the second intermediate in the aqueous oxidation of the In-P bond of In(OH)2(H2O)-PH2 (a cluster model of InP) by H2O2, 3 further explicit waters, etchant at 1 mol/L, multistep oxidation; at this point: with the bond whole and a new group other than water on the metal after the oxidant has split
functional: B3LYP-D4/C-PCM
distance between the central In and the leaving P: 2.558 Å